First-principles data

W5TaN6 in P3m1 was studied in DFT (PBEsol) (remark: doubtful), where its electrical resistivity at 300 K equals 132 micro-ohm cm. Al2Co in P4/mmm, tetragonal was studied in DFT (PBEsol), where its density of electronic states g(E) within roughly 0.4 eV on either side of the Fermi level equals 0.448 states/eV per atom, its Hill shear modulus equals 79.23 GPa, its VRH Young's modulus equals 198.0 GPa, its Γ-point frequency of the computational cell's topmost phonon branch equals 417.4 cm⁻¹, its Poisson's ratio νH in the Hill approximation equals 0.250 and its polycrystalline longitudinal elastic wave velocity vl equals 7.439 km/s. Within PET-OMAD-S (machine-learned potential), Ca3InPd4 in Im-3m, cubic is found to have an average volume per atom of 19 A^3/atom. Within DFT-LDA, AtBiS in P2_1/m, monoclinic is found to have an E_form of -0.4 eV per atom. Within DFT (PBEsol), Al3As3BiIn in Pm, monoclinic is found to have a min. optical phonon freq. at Γ (imag. as negative) of 35.16 cm⁻¹. Within DFT (PBEsol), InSc2Te2Y in P4mm, tetragonal ((001) in-plane biaxial strain of -0.8%) is found to have an average volume per atom of 25 A^3/atom. Experiment gives unstrained FeTaO4 (P42/mnm) an ordered moment of 2.96 μB (for Fe, 77 K). Within r2SCAN0, FeTaO4 in I-4m2 (-2.4% biaxial strain in the (001) plane) is found to have a maximum local spin moment of 4.243 Bohr magnetons. Within r2SCAN meta-GGA, BIn3P2Sb2 in Pmm2, orthorhombic is found to have an average volume per atom of 26 A^3/atom. Within r2SCAN meta-GGA, MgInBr2Cl in P4/mmm is found to have a min. optical phonon freq. at Γ (imag. as negative) of -30.80 cm⁻¹. Within r2SCAN meta-GGA, delta-CuTi (remark: doubtful: the cells may be in different spin or electronic states, so their differences needn't come from the stated change) is found to have a density of electronic states g(E) within roughly 0.4 eV on either side of the Fermi level of 1.136 states/eV per atom. Within PET-OMat-S (machine-learned potential), ordered BeSiAs0.5P1.5 in C2, monoclinic is found to have a transverse sound velocity vt of the polycrystalline aggregate of 4.715 km/s and a θD from the mean sound velocity of 597.9 K. Within HSE06 hybrid DFT, ZnAlPTe in R3m is found to have an E_form of -0.6 eV per atom.